DFT results

GGA-PBE predicts that ordered HgS0.5Te0.5 (R-3m) (remark: doubtful: it includes the strain energy of another functional's geometry) has an energy relative to the Pmmn structure of 15.91 meV/atom.

MACE-MPA-0+D3(BJ) (machine-learned potential) predicts that ordered Hf0.5Zr0.5O2 (P2_1/c) has an energy relative to the Pmmn structure of 17.11 meV/atom.

SCAN predicts that ordered Mg0.5Zn0.5O (P3m1) (remark: doubtful: it includes the strain energy of another functional's geometry) has an energy relative to the Pmmn structure of 0.33 meV/atom.